Within a mean-field microkinetic model on RPBE//rev-vdW-DF2 (worse than guessing on published processes), thermal ALD of Ir on Ir(211) from Ir(cod)Cp, then HCOOH (doses: 10 Pa for 2 s then 100 Pa for 10 s, with 5 s purges, cod: 1,5-cyclooctadiene) (remark: this model missed its lab check; every site acts as a step edge in the model; the precursor already loosens a ligand as it lands; the model has no sink for the precursor's carbon, so any that stays limits growth; no sign that the precursor is stable) is found to have a high-temperature end of the ALD window for a scan from 50 to 400 °C of 400 °C.